Simulation summary

an optimally tuned hybrid with spin-orbit coupling predicts that Br1 Cs1 I2 Pb1 (Pnma, orthorhombic) (cell and ions relaxed in r2SCAN+rVV10) has a calculated smallest valence-to-conduction band separation at the same k-point of 2.03 eV. MS2 gives rock-salt LiBr (Fm-3m) a calculated smallest valence-to-conduction band separation at the same k-point of 5.99 eV. Experiment gives it a band gap of 7.9 eV.